According to r2SCAN+rVV10, the reaction C7H15F3NSi* → CH2* + C6H13F3NSi* at a full inhibitor layer of (dimethylamino)dimethyl(3,3,3-trifluoropropyl)silane (bound by SiMe2(C2H4CF3)(NMe2) → SiC7H15NF3* + ½ H2; 1.9 per nm²) on clean Ru(0001) (slab cell with a surface area of 1.57 nm²) (remark: this method missed its lab check on layers' densities and losses; the products may lie far above their lowest places) has a ΔE_rxn (adsorbed products) of -0.31 eV.
According to r2SCAN+rVV10, the reaction MoCl5 → MoCl4* + Cl* at a full inhibitor layer of butylphosphonic acid (bound by BuPO3H2 → PC4H10O3* + H*; 2.8 per nm²) on model of the native oxide film on cobalt, wurtzite CoO(0001) with bridging OH at a surface density of 5.7 nm⁻² (slab cell with a surface area of 1.40 nm²) (remark: not checked against measurements; a product has no bond to the surface, and might desorb; other bonds change too) has an E(adsorbed products) − E(separated reactants) of -2.13 eV.
According to r2SCAN+rVV10, the reaction [C4H7O]* + Mo(cht)(CO)3 → [C4H7O]Mo(cht)(CO)2* + CO (Mo(cht)(CO)3 = tricarbonyl(cycloheptatriene)molybdenum) at a full inhibitor layer of butanal (bound by butanal → C4H7O* + ½ H2; 4.0 per nm²) on clean W(110) (slab cell with a surface area of 1.48 nm²) (remark: not checked against measurements) has an E(adsorbed products) − E(separated reactants) of 1.10 eV.
At the optB88-vdW//r2SCAN+rVV10 level, the reaction O-H* + HfCl4 → O-HfCl3* + HCl at a full inhibitor layer of (dimethylamino)trimethylsilane (bound by SiMe3(NMe2) + H* → SiC3H9* + C2H7N; 2.3 per nm²), less one molecule per cell, on hydroxylated rutile SnO2(110), with 4.7 terminal OH and 4.7 bridging OH per nm² (1.29 nm² cell) (remark: not checked against measurements; sensitive to the slab's thickness) shows an E(adsorbed products) − E(separated reactants) of -1.09 eV and a reaction energy including product desorption, relative to the separated reactants of -0.90 eV.
According to rev-vdW-DF2//r2SCAN+rVV10, the reaction Hf(NEtMe)4 → Hf(NEtMe)3* + NEtMe* (with further changes of bonds; Hf(NEtMe)4 = tetrakis(ethylmethylamido)hafnium) on hydroxylated w-ZnO(0001) with 5.6 bridging OH nm⁻² (slab cell with a surface area of 1.08 nm²) (remark: not checked against measurements; other bonds change too; the polar slab has an unscreened field) has a reaction energy from the separated reactants to the adsorbed products, with the surface annealed of -3.30 eV.
At the r2SCAN+rVV10 level, the reaction Si-H* + Mo(NtBu)2(NMe2)2 → Si-NMe2* + MoH(NtBu)2(NMe2) (Mo(NtBu)2(NMe2)2 = bis(tert-butylimido)bis(dimethylamido)molybdenum) on H/Si(100)-(2×1) at one H per dimer atom (slab cell with a surface area of 2.36 nm²) (remark: not checked against measurements) shows an E(adsorbed products) − E(separated reactants) of -0.42 eV, a reaction energy including product desorption, relative to the separated reactants of 0.07 eV and an energy of desorption of the volatile product of 0.49 eV.
At the optB88-vdW//r2SCAN+rVV10 level, the reaction Co(CO)3(NO) → Co(CO)2(NO)* + CO at a full inhibitor layer of (dimethylamino)trimethylsilane (bound by SiMe3(NMe2) + H* → SiC3H9* + C2H7N; 0.7 per nm²) on methylated amorphous SiO2 (a model of SiOCH), with 2.8 Si-CH3 and 1.4 OH per nm² (1.45 nm² cell) (remark: not checked against measurements; one patch of a glass that a learned potential made; the slab may have a lower form) shows an E(adsorbed products) − E(separated reactants) of 0.64 eV and a reaction energy including product desorption, relative to the separated reactants of 0.87 eV.
At the r2SCAN+rVV10 level, the reaction HfCp(NMe2)3 → Hf(C5H5)(NMe2)2* + NMe2* (HfCp(NMe2)3 = (cyclopentadienyl)tris(dimethylamido)hafnium) on bare Cu(100) (1.01 nm² cell) (remark: not checked against measurements) shows a reaction energy from the separated reactants to the adsorbed products, with the surface annealed of -2.09 eV.